First-principles data

Task: estimate the DFT (PBEsol) result for NiCr [Pmma].
Answer: minimum optical phonon frequency ω_min at the Γ point (imaginary modes negative) 132.3 cm^-1

Task: estimate the DFT (r2SCAN) result for WCaO₄ [I4₁/a, No. 88] (-1.5% [001] uniaxial strain).
Answer: energy relative to the unstrained structure 1.074 meV per atom and axial stress under uniaxial loading (tensile positive) -1.787 GPa